rhombohedral MoB3 (R-3m, rhombohedral) by DFT-r2SCAN → lattice constant a 5.206 angstrom, cell length c 9.350 angstrom
monoclinic K2HTiF7 (P2_1/m, monoclinic), chlorine replacing fluorine (Cl_F) (site 2 of 5), 1 of 28 replaced by DFT-HSE06 → lattice constant a 6.193 angstrom, lattice parameter b 6.030 angstrom, cell length c 9.555 angstrom, mean dopant–nearest-neighbour distance 1.901 angstrom, lattice volume change on a per-atom basis 3.708 %
Sc12CuIn3 (P4/mmm) by DFT-PBEsol → lattice constant a 4.442 angstrom, cell length c 17.49 angstrom
Zn4SnGeO8 (I-4m2), Al substituting for Zn, 1 in 8 by DFT-PBEsol → lattice constant a 6.015 angstrom, cell length c 8.489 angstrom, doped-site bond distance d_avg, averaged over the 6 nearest neighbours 1.947 angstrom, lattice volume change on a per-atom basis -0.211 %
cubic Zr6AuSn (Pm-3, cubic), indium replacing tin (In_Sn), 1 of 4 replaced by DFT-r2SCAN → lattice constant a 5.563 angstrom, doped-site bond distance d_avg, averaged over the 12 nearest neighbours 3.126 angstrom, lattice volume change on a per-atom basis 0.003 %
InGa2PAs2 (P3m1), Si substituting for P (site 2 of 2), 1 in 8 by DFT-r2SCAN → lattice constant a 4.036 angstrom, cell length c 20.22 angstrom, doped-site bond distance d_avg, averaged over the 4 nearest neighbours 2.411 angstrom, lattice volume change on a per-atom basis 0.123 %
monoclinic MgPb3S4 (C2/m, monoclinic), antimony replacing magnesium (Sb_Mg), 1 of 6 replaced by DFT-PBEsol → lattice constant a 6.997 angstrom, lattice parameter b 4.005 angstrom, cell length c 27.33 angstrom, doped-site bond distance d_avg, averaged over the 6 nearest neighbours 2.776 angstrom, lattice volume change on a per-atom basis 1.143 %
TiTe2 (P63mc) by r2SCAN+D3(BJ) → lattice constant a 3.762 angstrom, cell length c 13.47 angstrom, mass per unit volume 6.097 g/cm³, average nearest-neighbour interatomic distance 2.761 angstrom, average interlayer spacing 6.734 angstrom [experimental value: TiTe2 (P-3m1): density 6.28 g/cm³]
Mg2Cd4S3Se3 (P3m1), Te substituting for Se (next to 4 Cd), 1 in 12 by DFT-r2SCAN → lattice constant a 4.220 angstrom, cell length c 20.58 angstrom, doped-site bond distance d_avg, averaged over the 4 nearest neighbours 2.764 angstrom, lattice volume change on a per-atom basis 0.909 %
RhPt, (10-11)-oriented film, approximately 9 Å thick, {533} in cubic notation by DFT-PBEsol → lattice constant a 2.719 angstrom, lattice parameter b 17.93 angstrom, average nearest-neighbour interatomic distance 2.651 angstrom, thickness excluding van der Waals radii 8.569 angstrom
orthorhombic LiEuO2 (Pnma, orthorhombic) by DFT-PBEsol → lattice constant a 11.29 angstrom, lattice parameter b 3.431 angstrom, cell length c 5.307 angstrom, mass per unit volume 6.166 g/cm³, average nearest-neighbour interatomic distance 1.989 angstrom, shortest interatomic distance 1.893 angstrom
monoclinic ordered In2S1.5Se1.5 (C2, monoclinic) by DFT-r2SCAN → lattice constant a 11.73 angstrom, lattice parameter b 6.765 angstrom, cell length c 7.235 angstrom
trigonal AlB2 (P-3m1, trigonal), rhenium replacing aluminum (Re_Al), 1 of 18 replaced by DFT-r2SCAN → lattice constant a 2.992 angstrom, cell length c 3.259 angstrom, doped-site bond distance d_avg, averaged over the 12 nearest neighbours 2.395 angstrom, lattice volume change on a per-atom basis -0.249 %
tetragonal Mo8Ru (I4/mmm, tetragonal) by DFT-r2SCAN → lattice constant a 9.412 angstrom, cell length c 3.141 angstrom
tetragonal AgGa3As2Se2 (P-4m2, tetragonal) by DFT-r2SCAN → lattice constant a 3.995 angstrom, cell length c 11.96 angstrom
CaCuO2 (P4/mmm), Te substituting for Ca, 1 in 8 by DFT-r2SCAN → lattice constant a 3.888 angstrom, cell length c 3.169 angstrom, doped-site bond distance d_avg, averaged over the 8 nearest neighbours 2.430 angstrom, lattice volume change on a per-atom basis 2.291 %
TiNbPd2Si2 (Pmn21) by DFT-r2SCAN → lattice constant a 3.768 angstrom, lattice parameter b 6.400 angstrom, cell length c 7.410 angstrom
monoclinic ordered SnSe0.25Te0.75 (P2/c, monoclinic) by DFT-PBEsol → lattice constant a 7.593 angstrom, lattice parameter b 8.766 angstrom, cell length c 7.603 angstrom, mass per unit volume 6.520 g/cm³, average nearest-neighbour interatomic distance 3.043 angstrom, cell angle beta (conventional cell) 109.5 deg
tetragonal BaZn2AlSn (I4mm, tetragonal) by DFT-r2SCAN → lattice constant a 4.634 angstrom, cell length c 11.23 angstrom, mass per unit volume 5.698 g/cm³, average nearest-neighbour interatomic distance 2.845 angstrom, shortest interatomic distance 2.639 angstrom
tetragonal La5Zn3 (P4/mmm, tetragonal) by DFT-r2SCAN → lattice constant a 3.833 angstrom, cell length c 15.84 angstrom
monoclinic InAl2As2Sb (Pm, monoclinic), tin replacing indium (Sn_In) (next to 3 As and 1 Sb), 1 of 4 replaced by DFT-r2SCAN → lattice constant a 7.314 angstrom, lattice parameter b 4.242 angstrom, cell length c 10.43 angstrom, doped-site bond distance d_avg, averaged over the 4 nearest neighbours 2.718 angstrom, lattice volume change on a per-atom basis 0.911 %
monoclinic Mn2GeBr6 (C2/m, monoclinic), selenium replacing bromine (Se_Br) (next to 2 Ge and 1 Mn), 1 of 24 replaced by r2SCAN+rVV10 → lattice constant a 16.69 angstrom, lattice parameter b 3.881 angstrom, cell length c 7.776 angstrom, doped-site bond distance d_avg, averaged over the 3 nearest neighbours 2.558 angstrom, lattice volume change on a per-atom basis -0.690 %
orthorhombic YBO2Se (Cmc2_1, orthorhombic), chlorine replacing oxygen (Cl_O) (next to 2 B), 1 of 12 replaced by DFT-r2SCAN → lattice constant a 5.644 angstrom, lattice parameter b 16.67 angstrom, cell length c 4.096 angstrom, doped-site bond distance d_avg, averaged over the 2 nearest neighbours 1.939 angstrom, lattice volume change on a per-atom basis -1.164 %
trigonal Cd3Zn3S4Te2 (P3m1, trigonal) by DFT-HSE06 → lattice constant a 4.173 angstrom, cell length c 20.41 angstrom